Simulation summary

With HSE, we obtain for SrCa$_3$Sn$_4$O$_{12}$ in Pm, #6 a theoretical E$_g$^dir of 4.14 eV, a volumetric mass density of 5.78 g/cm^3 and an energy above the convex hull of competing phases of 8 meV/atom. Calculations on MgHgSeS in P3m1, #156 with HSE yield a theoretical E$_g$^dir of 1.28 eV.